Simulation summary

With HSE12s, we obtain for InB$_3$P$_2$As$_2$ [Amm2] (remark: without LO-TO splitting) a highest phonon wavenumber at q = 0 (without LO–TO splitting) of 731 cm^-1.

With PBEsol, we obtain for CaYPd2 [P4/mmm] (remark: without LO-TO splitting) a highest phonon wavenumber at q = 0 (without LO–TO splitting) of 216 cm^-1.

With PBEsol, we obtain for SiN$_2$ [Pa-3] (+1.2% (001) biaxial strain) (remark: without LO-TO splitting) a highest phonon wavenumber at q = 0 (without LO–TO splitting) of 1005 cm^-1.

With PET-OMat-S (machine-learned potential), we obtain for MAX-phase Zr$_2$InN (under uniaxial strain of -0.75% in the [0001] direction) (remark: without LO-TO splitting) a highest phonon wavenumber at q = 0 (without LO–TO splitting) of 497 cm^-1.

Calculations on TiTaGe [P4/nmm] with PET-OMAD-S (machine-learned potential) (remark: without LO-TO splitting) yield a highest phonon wavenumber at q = 0 (without LO–TO splitting) of 365 cm^-1.

With LDA, we obtain for half-Heusler lithium zinc antimonide (remark: without LO-TO splitting) a highest phonon wavenumber at q = 0 (without LO–TO splitting) of 303 cm^-1.

With PBEsol, we obtain for CsIrTe$_2$ [R-3m] (under uniaxial strain of +1.5% in the [0001] direction) (remark: without LO-TO splitting) a highest phonon wavenumber at q = 0 (without LO–TO splitting) of 176 cm^-1.

Calculations on Sr$_4$SbBiO [I4mm] (using the Ba$_4$SbBiO cell parameters) with SevenNet-0 (machine-learned potential) (remark: without LO-TO splitting) yield a highest phonon wavenumber at q = 0 (without LO–TO splitting) of 293 cm^-1.

With PBEsol, we obtain for TaPt$_2$ [Immm] (strained +3.6% in shear between [100] and [010]) (remark: without LO-TO splitting) a highest phonon wavenumber at q = 0 (without LO–TO splitting) of 173 cm^-1.

With GFN1-xTB (tight binding), we obtain for Al$_4$NP$_2$As [Amm2] (remark: without LO-TO splitting) a highest phonon wavenumber at q = 0 (without LO–TO splitting) of 460 cm^-1.

With PET-OMat-S (machine-learned potential), we obtain for TaRuIrAl [Pmmm] (remark: without LO-TO splitting) a highest phonon wavenumber at q = 0 (without LO–TO splitting) of 301 cm^-1.

Calculations on Rh2ZnIn [P4/mmm] (on the lattice of Rh2ZnAl) with BEEF-vdW (remark: without LO-TO splitting) yield a highest phonon wavenumber at q = 0 (without LO–TO splitting) of 253 cm^-1.

Calculations on Na3AgTe [P63/m] with HSE06 (remark: without LO-TO splitting) yield a highest phonon wavenumber at q = 0 (without LO–TO splitting) of 249 cm^-1.

Calculations on BaCu$_2$GeS$_3$Se [P1] (+1% (100) biaxial strain) with PET-OMat-S (machine-learned potential) (remark: doubtful: this method may have relaxed the cell to another structure than the given one; without LO-TO splitting) yield a highest phonon wavenumber at q = 0 (without LO–TO splitting) of 354 cm^-1.

With SevenNet-0 (machine-learned potential), we obtain for CsCl-type MnZn (using the MnAl cell parameters) (remark: without LO-TO splitting) a highest phonon wavenumber at q = 0 (without LO–TO splitting) of 179 cm^-1.

With PBEsol, we obtain for Cd$_3$SnSe$_4$ [I-42m] (using the Cd$_3$ZnSe$_4$ cell parameters) (remark: without LO-TO splitting) a highest phonon wavenumber at q = 0 (without LO–TO splitting) of 227 cm^-1.

Calculations on NaIn$_2$Br$_3$ [Immm] with PET-MAD-S 1.6 (machine-learned potential) (remark: without LO-TO splitting) yield a highest phonon wavenumber at q = 0 (without LO–TO splitting) of 154 cm^-1.

Calculations on MgCdSe$_2$ [P-4m2] with PBEsol (remark: without LO-TO splitting) yield a highest phonon wavenumber at q = 0 (without LO–TO splitting) of 308 cm^-1.

With PBEsol, we obtain for TiNiGe [P-62m] (remark: without LO-TO splitting) a highest phonon wavenumber at q = 0 (without LO–TO splitting) of 313 cm^-1.

Calculations on Zn4S3Se [Pmm2] with Stillinger-Weber (force field) (remark: without LO-TO splitting) yield a highest phonon wavenumber at q = 0 (without LO–TO splitting) of 461 cm^-1.

Calculations on Pt$_7$Ni$_2$ [P-31m] (+1.6% (11-20) biaxial strain) with r²SCAN (remark: without LO-TO splitting) yield a highest phonon wavenumber at q = 0 (without LO–TO splitting) of 189 cm^-1.

Calculations on RbAlSi [P-6m2] (using the CsAlSi cell parameters) with optB88-vdW (remark: without LO-TO splitting) yield a highest phonon wavenumber at q = 0 (without LO–TO splitting) of 422 cm^-1.

Calculations on K$_3$NaN$_4$F$_2$ [Cm] with PET-MAD-S 1.6 (machine-learned potential) (remark: without LO-TO splitting) yield a highest phonon wavenumber at q = 0 (without LO–TO splitting) of 1950 cm^-1.

With PBEsol, we obtain for InGaPSb [P3m1] (remark: without LO-TO splitting) a highest phonon wavenumber at q = 0 (without LO–TO splitting) of 304 cm^-1.